First-principles data

| crystal | symmetry | system | functional | remark | result |
|---|---|---|---|---|---|
| SrMoF₆ | No. 87 | +2% uniaxial strain along [110], other dimensions held | GGA-PBEsol | without LO-TO splitting | highest phonon wavenumber at q = 0 (without LO–TO splitting) 622 1/cm |
| ordered CsPbICl₁.₅Br₀.₅ | No. 38 | - | SG4 | without LO-TO splitting | highest phonon wavenumber at q = 0 (without LO–TO splitting) 215 1/cm |
| Hf₂RhZn | No. 225 | - | BLYP | - | density of states within about 0.2 eV of the Fermi energy 0.882 states/eV per atom; average vF 3.790 10⁵ m/s |
| CaMnF6 | R-3 | -1.5% uniaxial strain along [0001] | HSE | - | volume per atom 16 Å³ per atom |